Simulation summary

crystal  symmetry  case  functional  ρ(300 K) [uOhm cm]
HfTa$_{3}$C$_{2}$As$_{2}$  P3m1  -  PBEsol  18.0
ZrCuAl  P-6m2  -  PBEsol  61.2
TaZrVN$_{3}$  P3  fixed TaNbVN$_{3}$ cell  PBEsol  36.6
HfTi$_{2}$B$_{6}$  P6/mmm  -  PBEsol  6.1
LiAu2Si  Fm-3m  -  PBEsol  19.2
YScPd$_{2}$  Fm$\bar{3}$m  -  PBEsol  13.6
ScZrTi2P2  I4mm  -  PBEsol  29.8
Zn$_{3}$Ge  Pm$\bar{3}$m  fixed Cu$_{3}$Ge cell  PBEsol  3.5